First-principles data

formula & symmetry & system & method & remark & highest-frequency Γ mode without LO–TO splitting [cm-1] \\
\hline
Sn2GeSi & P3m1 & +1.5% biaxial strain parallel to (0001), zero out-of-plane strain & DFT-PBE & without LO-TO splitting & 311 \\
Cd3ZnS4 & P-43m & - & DFT-r2SCAN & without LO-TO splitting & 299 \\